1. Al16Co3Y4 in P4/mmm, no. 123: r2SCAN meta-GGA average atomic basin volume of yttrium from Bader analysis 15.4 Å³, average atomic basin volume of cobalt from Bader analysis 29.3 Å³, average atomic basin volume of aluminum from Bader analysis 15.6 Å³
2. In3MgBa3 in C2/m, no. 12: r2SCAN meta-GGA average atomic basin volume of barium from Bader analysis 34.2 Å³, average atomic basin volume of magnesium from Bader analysis 14.5 Å³, average atomic basin volume of indium from Bader analysis 49.9 Å³
3. NiP3O9 in P-1, no. 2: r2SCAN+U average atomic basin volume of nickel from Bader analysis 8.5 Å³, average atomic basin volume of phosphorus from Bader analysis 2.9 Å³, average atomic basin volume of oxygen from Bader analysis 15.6 Å³
4. Li4AlRhO6 in C2: r2SCAN meta-GGA average atomic basin volume of lithium from Bader analysis 2.9 Å³, average atomic basin volume of aluminum from Bader analysis 3.1 Å³, average atomic basin volume of rhodium from Bader analysis 10.0 Å³, average atomic basin volume of oxygen from Bader analysis 12.9 Å³
5. Na2NiRhF8 in Cmmm: r2SCAN+U average atomic basin volume of sodium from Bader analysis 7.8 Å³, average atomic basin volume of nickel from Bader analysis 9.9 Å³, average atomic basin volume of rhodium from Bader analysis 10.7 Å³, average atomic basin volume of fluorine from Bader analysis 15.1 Å³
6. Sc3TeSe2 in Immm: r2SCAN meta-GGA average atomic basin volume of scandium from Bader analysis 12.0 Å³, average atomic basin volume of tellurium from Bader analysis 36.2 Å³, average atomic basin volume of selenium from Bader analysis 30.2 Å³
7. Au4TiY in P4/mmm, no. 123: r2SCAN meta-GGA average atomic basin volume of yttrium from Bader analysis 13.8 Å³, average atomic basin volume of titanium from Bader analysis 10.7 Å³, average atomic basin volume of gold from Bader analysis 22.1 Å³
8. Sc5GeO5 in C2/m, no. 12: r2SCAN meta-GGA average atomic basin volume of scandium from Bader analysis 10.2 Å³, average atomic basin volume of germanium from Bader analysis 26.8 Å³, average atomic basin volume of oxygen from Bader analysis 16.3 Å³
9. InCuPdRh in F-43m, no. 216: r2SCAN meta-GGA average atomic basin volume of rhodium from Bader analysis 17.1 Å³, average atomic basin volume of palladium from Bader analysis 16.6 Å³, average atomic basin volume of copper from Bader analysis 11.7 Å³, average atomic basin volume of indium from Bader analysis 14.2 Å³
10. AuAg2Ca3 in Cmmm, no. 65: r2SCAN meta-GGA average atomic basin volume of calcium from Bader analysis 14.7 Å³, average atomic basin volume of silver from Bader analysis 33.4 Å³, average atomic basin volume of gold from Bader analysis 36.2 Å³
11. NiLaO3 in R-3c, no. 167: r2SCAN+U average atomic basin volume of lanthanum from Bader analysis 17.0 Å³, average atomic basin volume of nickel from Bader analysis 7.2 Å³, average atomic basin volume of oxygen from Bader analysis 10.9 Å³
12. C9H7NO4 in P21, no. 4: r2SCAN+rVV10 average atomic basin volume of carbon from Bader analysis 9.6 Å³, average atomic basin volume of hydrogen from Bader analysis 5.1 Å³, average atomic basin volume of oxygen from Bader analysis 16.4 Å³, average atomic basin volume of nitrogen from Bader analysis 7.0 Å³
13. rhombohedral TaAgO3 in R3c, no. 161: r2SCAN meta-GGA average atomic basin volume of silver from Bader analysis 16.4 Å³, average atomic basin volume of tantalum from Bader analysis 8.8 Å³, average atomic basin volume of oxygen from Bader analysis 11.8 Å³
14. SnZn4Sr2Si3 in P-4m2, no. 115: r2SCAN meta-GGA average atomic basin volume of strontium from Bader analysis 18.7 Å³, average atomic basin volume of zinc from Bader analysis 17.0 Å³, average atomic basin volume of tin from Bader analysis 25.9 Å³, average atomic basin volume of silicon from Bader analysis 24.0 Å³
15. Dy2SiO4Se in Pbcm, no. 57: r2SCAN meta-GGA average atomic basin volume of dysprosium from Bader analysis 13.8 Å³, average atomic basin volume of silicon from Bader analysis 2.7 Å³, average atomic basin volume of oxygen from Bader analysis 12.9 Å³, average atomic basin volume of selenium from Bader analysis 29.7 Å³
16. Rh2LaGeSb in P4/nmm, no. 129: r2SCAN meta-GGA average atomic basin volume of lanthanum from Bader analysis 21.5 Å³, average atomic basin volume of rhodium from Bader analysis 20.3 Å³, average atomic basin volume of germanium from Bader analysis 16.5 Å³, average atomic basin volume of antimony from Bader analysis 22.2 Å³
17. AgInGaBi in F-43m: r2SCAN meta-GGA average atomic basin volume of silver from Bader analysis 21.9 Å³, average atomic basin volume of indium from Bader analysis 23.8 Å³, average atomic basin volume of gallium from Bader analysis 21.1 Å³, average atomic basin volume of bismuth from Bader analysis 28.8 Å³
18. ZnC2O4·4H2O in P3121: r2SCAN+rVV10 average atomic basin volume of zinc from Bader analysis 8.8 Å³, average atomic basin volume of hydrogen from Bader analysis 2.0 Å³, average atomic basin volume of carbon from Bader analysis 4.9 Å³, average atomic basin volume of oxygen from Bader analysis 17.7 Å³
19. C8H14Cl2N2O2Pd in P-1, no. 2: r2SCAN+rVV10 average atomic basin volume of nitrogen from Bader analysis 11.5 Å³, average atomic basin volume of hydrogen from Bader analysis 6.1 Å³, average atomic basin volume of palladium from Bader analysis 19.5 Å³, average atomic basin volume of carbon from Bader analysis 8.0 Å³, average atomic basin volume of oxygen from Bader analysis 14.2 Å³, average atomic basin volume of chlorine from Bader analysis 31.9 Å³
20. GdOI in P4/nmm: r2SCAN+rVV10 average atomic basin volume of gadolinium from Bader analysis 15.8 Å³, average atomic basin volume of oxygen from Bader analysis 12.6 Å³, average atomic basin volume of iodine from Bader analysis 43.7 Å³
21. CuYBC in P4/nmm, no. 129: r2SCAN meta-GGA average atomic basin volume of yttrium from Bader analysis 13.3 Å³, average atomic basin volume of copper from Bader analysis 12.8 Å³, average atomic basin volume of boron from Bader analysis 7.7 Å³, average atomic basin volume of carbon from Bader analysis 16.6 Å³
22. PbNaRb2Cl5 in Cmc21, no. 36: r2SCAN+rVV10 average atomic basin volume of rubidium from Bader analysis 27.6 Å³, average atomic basin volume of sodium from Bader analysis 9.8 Å³, average atomic basin volume of lead from Bader analysis 24.7 Å³, average atomic basin volume of chlorine from Bader analysis 35.7 Å³
23. Rb2Cs5OCl in Cmc21, no. 36: r2SCAN+rVV10 average atomic basin volume of cesium from Bader analysis 59.4 Å³, average atomic basin volume of rubidium from Bader analysis 129.7 Å³, average atomic basin volume of oxygen from Bader analysis 23.7 Å³, average atomic basin volume of chlorine from Bader analysis 42.3 Å³
24. CuAu6Sn in P4/mmm: r2SCAN meta-GGA average atomic basin volume of copper from Bader analysis 11.6 Å³, average atomic basin volume of gold from Bader analysis 18.6 Å³, average atomic basin volume of tin from Bader analysis 17.1 Å³
25. In3NiLa8 in P63mc, no. 186: r2SCAN meta-GGA average atomic basin volume of lanthanum from Bader analysis 28.1 Å³, average atomic basin volume of nickel from Bader analysis 27.5 Å³, average atomic basin volume of indium from Bader analysis 40.7 Å³
26. PdCd2O4 in Pbam, no. 55: r2SCAN meta-GGA average atomic basin volume of cadmium from Bader analysis 14.0 Å³, average atomic basin volume of palladium from Bader analysis 11.2 Å³, average atomic basin volume of oxygen from Bader analysis 11.3 Å³
27. RbCaNpBr6 in P-31c: r2SCAN+U average atomic basin volume of rubidium from Bader analysis 30.8 Å³, average atomic basin volume of calcium from Bader analysis 13.9 Å³, average atomic basin volume of neptunium from Bader analysis 22.5 Å³, average atomic basin volume of bromine from Bader analysis 45.0 Å³
28. SnAuAgCa in F-43m, no. 216: r2SCAN meta-GGA average atomic basin volume of calcium from Bader analysis 12.8 Å³, average atomic basin volume of silver from Bader analysis 22.1 Å³, average atomic basin volume of gold from Bader analysis 26.6 Å³, average atomic basin volume of tin from Bader analysis 24.1 Å³
29. HfNiPtZn in I-4m2: r2SCAN meta-GGA average atomic basin volume of hafnium from Bader analysis 12.4 Å³, average atomic basin volume of nickel from Bader analysis 13.5 Å³, average atomic basin volume of platinum from Bader analysis 21.1 Å³, average atomic basin volume of zinc from Bader analysis 12.4 Å³
30. SnCs in I41/acd, no. 142: r2SCAN meta-GGA average atomic basin volume of cesium from Bader analysis 43.9 Å³, average atomic basin volume of tin from Bader analysis 49.7 Å³
31. C32H30Cu2N6O6 in P-1, no. 2: r2SCAN+rVV10 average atomic basin volume of nitrogen from Bader analysis 12.1 Å³, average atomic basin volume of hydrogen from Bader analysis 6.2 Å³, average atomic basin volume of copper from Bader analysis 11.1 Å³, average atomic basin volume of carbon from Bader analysis 9.3 Å³, average atomic basin volume of oxygen from Bader analysis 15.5 Å³
32. TaFeO4 in Pbcn, no. 60: r2SCAN+U average atomic basin volume of iron from Bader analysis 7.7 Å³, average atomic basin volume of tantalum from Bader analysis 9.1 Å³, average atomic basin volume of oxygen from Bader analysis 12.4 Å³